First-principles data

NiAs-type BaO (P6_3/mmc), -2% (11-20) biaxial strain by MACE-MPA-0 (machine-learned potential) → lowest zone-center optical phonon frequency (negative if imaginary) 81.11 cm^-1
monoclinic Pb3ZnSn2S6 (C2/m) by SevenNet-l3i5 (machine-learned potential) → lowest zone-center optical phonon frequency (negative if imaginary) -84.25 cm^-1